Calculated properties

We ran CCSD(T)//ωB97X-D3(BJ) on dissociative electron attachment to gas-phase SiH(SH) yielding H⁻ and Si(SH) (remark: not checked against measurements) and found that its thermochemical threshold Eth(0 K) is 2.46 eV. When the gas-phase dissociative ionization e⁻ + Si(NHMe) → Si⁺ + NHMe + 2 e⁻ is calculated with ωB97M-V//ωB97X-D3(BJ) (remark: not checked against measurements), the thermochemical threshold Eth(0 K) is 12.08 eV. We ran ωB97M-V//ωB97X-D3(BJ) on the gas-phase dissociative ionization e⁻ + SiH2(NsBu2) → SiH2⁺ + NsBu2 + 2 e⁻ (remark: not checked against measurements) and found that its thermochemical threshold Eth(0 K) is 11.81 eV. When the gas-phase dissociative electron attachment e⁻ + GeMeCl2 → GeCl2⁻ + CH3 is calculated with CCSD(T)//ωB97X-D3(BJ) (remark: not checked against measurements), the thermochemical threshold Eth(0 K) is -0.19 eV. When F⁻ formation from gaseous RhF2(OH) by electron-induced ion-pair dissociation, leaving RhF(OH)⁺ is calculated with CCSD(T)//ωB97X-D3(BJ) (remark: not checked against measurements), the thermochemical threshold Eth(0 K) is 9.63 eV. We ran PBE0-D3(BJ)//ωB97X-D3(BJ) on gas-phase negative ion formation via e⁻ + AsClBr2 → AsBr2⁻ + Cl (remark: not checked against measurements; a ground state's spin is unsure) and found that its thermochemical threshold Eth(0 K) is 1.31 eV. We ran r2SCAN-D4//ωB97X-D3(BJ) on Cl⁻ formation from gaseous ZnCl(OAc) by electron-induced ion-pair dissociation, leaving Zn(OAc)⁺ (remark: not checked against measurements) and found that its thermochemical threshold Eth(0 K) is 8.92 eV. When I⁻ formation from gaseous IrI(CO)3 by electron-induced ion-pair dissociation, leaving Ir(CO)3⁺ is calculated with PBE0-D3(BJ)//ωB97X-D3(BJ) (remark: not checked against measurements), the thermochemical threshold Eth(0 K) is 7.80 eV. We ran ωB97M-V//ωB97X-D3(BJ) on the gas-phase dissociative ionization e⁻ + Ru(acac)2(CO)2 → Ru(acac)(CO)2⁺ + acac + 2 e⁻ (acac: acetylacetonato) (remark: not checked against measurements) and found that its thermochemical threshold Eth(0 K) is 10.68 eV. When electron attachment to an isolated RuH(PF3) molecule with dissociation into neutral RuH and the PF3⁻ anion is calculated with PBE0-D3(BJ)//ωB97X-D3(BJ) (remark: not checked against measurements), the thermochemical threshold Eth(0 K) is 2.25 eV. We ran r2SCAN-D4//ωB97X-D3(BJ) on the gas-phase dissociative electron attachment e⁻ + SiOF(OH) → SiOF + OH⁻ (remark: not checked against measurements) and found that its thermochemical threshold Eth(0 K) is 3.50 eV. We ran B2GP-PLYP-D3(BJ)//ωB97X-D3(BJ) on the gas-phase dissociative electron attachment e⁻ + ZrH(NHMe)3 → Zr(NHMe)3⁻ + H (remark: not checked against measurements) and found that its thermochemical threshold Eth(0 K) is 2.94 eV.